Calculated properties

formula; space group; method; remark; result
Sn2TeSe3; Pmn21, #31; r²SCAN+rVV10; -; "electrons per atom (filled shells, Sn 5s) 1.3; band centre from the Fermi level (filled shells, Sn 5s) -7.79 eV; electrons per atom (filled shells, Sn 5p) 2.1; electrons per atom (filled shells, Te 5s) 1.8; band centre from the Fermi level (filled shells, Te 5s) -10.64 eV; electrons per atom (filled shells, Te 5p) 4.2"
Al2HfSc5; Pbam, #55; r²SCAN; -; "site moments (Hf) 0.47 μB; site moments (Al) -0.05 μB"
ZrInCuTe3; Cmcm, #63; r²SCAN+rVV10; -; "band centre from the Fermi level (filled shells, Zr 4d) -3.03 eV; electrons per atom (filled shells, Te 5s) 1.7; band centre from the Fermi level (filled shells, Te 5s) -11.70 eV; electrons per atom (filled shells, Te 5p) 4.5; band centre from the Fermi level (filled shells, Te 5p) -3.27 eV"
CuPd2Co; R-3m, #166; r²SCAN; -; "reflectance (450 nm) 63 %; reflectance (550 nm) 66 %; reflectance (633 nm) 66 %; reflectance (650 nm) 66 %"
PtGeS; Pca21, #29; r²SCAN; -; "electrons per atom (filled shells, Pt 5d) 8.7; band centre from the valence band top (filled shells, Pt 5d) -3.52 eV; electrons per atom (filled shells, Ge 4s) 1.5; band centre from the valence band top (filled shells, Ge 4s) -8.22 eV; electrons per atom (filled shells, Ge 4p) 2.5; band centre from the valence band top (filled shells, Ge 4p) -3.53 eV"
SnP3O9; P-6c2, #188; r²SCAN; -; "calculated least direct gap 0.58 eV; calculated band gap with spin-orbit coupling 0.53 eV"
InPdTiMg; P4mm, #99; r²SCAN; -; "interband ε2 (3 eV) 23; interband ε2 (5 eV) 6.5"
Re3Tc; P63/mmc; r²SCAN; -; "quadrupole coupling size (Tc) 7.50 MHz; highest NQR line (Tc) 1.25 MHz"
Ti2Zr2Y; P4/mbm, #127; r²SCAN; -; "plasma frequency 3.07 eV; rms Fermi velocity 2.88 ×10⁵ m/s; resistivity times mean free path 15.7 ×10⁻¹⁶ Ω m²; lowest plasma frequency 1.77 eV; highest plasma frequency 4.70 eV; resistivity times mean free path along best axis 6.91 ×10⁻¹⁶ Ω m²"
Ir2La4Se; R-3m, #166; r²SCAN+rVV10; metallic, and in good metals electrons carry most of the heat; "bulk over shear modulus 2.03; longitudinal sound speed 3.03 km/s; transverse sound speed 1.65 km/s; mean sound speed 1.85 km/s; Debye temperature 177 K; minimum lattice thermal conductivity 0.37 W/(m K)"
AuTi3O; Pm-3m, #221; r²SCAN; -; "colour CIELAB (L*) 80; colour CIELAB (a*) -9; colour CIELAB (b*) 6; colour CIELAB (C*) 11"
Pd8Ca2As; Amm2, #38; r²SCAN; -; energy of formation -0.55 eV per atom
C17H38N4O3; P1; r²SCAN+rVV10; -; distance to the next valence band 0.13 eV
Hg2GeSiAs4; I-4; r²SCAN+rVV10; -; "shear modulus 32.6 GPa; Young's modulus 84.1 GPa; Poisson ratio 0.29; density 6.82 g/cm³; hydrostatic bulk modulus 67.1 GPa; universal anisotropy index 0.72"
antiperovskite ZnCo3N; -; r²SCAN; -; "nearest neighbours (Co–N) 1.86 Å; nearest neighbours (Co–Zn) 2.63 Å"
Pt5Zr2Si3; Cmc21, #36; r²SCAN; -; volume 15.9 Å³ per atom
AlAg2S3; Imm2, #44; r²SCAN; -; "unscreened plasma energy of free electrons 1.73 eV; least unscreened plasma energy over polarisations 1.23 eV; lowest plasmon 2.02 eV; width of clear window above plasmon 0.00 eV; sunlight absorbed by an opaque piece 72 %; daylight through a 10 nm film 94 %"
MnCs2Br4Cl2; I4/mmm, #139; r²SCAN+U+rVV10; -; largest spin moment within a sphere 3.38 μB
CaMgAg; Pnma; r²SCAN; -; "elastic constant (C11) 61.8 GPa; elastic constant (C12) 36.3 GPa; elastic constant (C13) 25.4 GPa; elastic constant (C22) 53.7 GPa; elastic constant (C23) 39.3 GPa; elastic constant (C33) 60.1 GPa"
InPd2Si; Pmmn, #59; r²SCAN; -; "quadrupole coupling size (In) 111 MHz; highest NQR line (In) 18.5 MHz; field gradient Vzz (Si) -3.10 ×10²¹ V/m²; field gradient's asymmetry (Si) 0.92"
TlAg2GaS4; I-4; HSE06; -; "calculated least direct gap 1.17 eV; calculated band gap with spin-orbit coupling 1.18 eV; calculated least direct gap with spin-orbit coupling 1.18 eV"
Ca2AgZn3; Cm; r²SCAN; -; "interband ε2 (0.5 eV) 72; interband ε2 (0.75 eV) 55; interband ε2 (1 eV) 37; interband ε2 (1.25 eV) 28; interband ε2 (1.5 eV) 24; interband ε2 (2 eV) 16"
Cr2As3; C2/m, #12; r²SCAN; -; "elastic constant (C11) 178 GPa; elastic constant (C12) 60.3 GPa; elastic constant (C13) 23.7 GPa; elastic constant (C22) 137 GPa; elastic constant (C23) 44.7 GPa; elastic constant (C33) 192 GPa"
CdHoCsTe3; Cmcm, #63; r²SCAN+rVV10; -; mean electron mass 0.53 electron masses